DFT results

Compound & Symmetry & System & Functional & Remark & Result \\
\hline
In$_{2}$Hf$_{6}$S & Fm$\bar{3}$m, No. 225 & (111) face, film thickness 5.3 Å & DFT (r2SCAN) & - & work function 4.2 eV \\
CsCl-type InLa & Pm$\bar{3}$m, No. 221 & neutral vacancy on the La sublattice ($\mathrm{V_{La}}$), 32-site supercell, μ_In at the In-rich limit & OFR2 & doubtful & defect formation energy 0.9 eV \\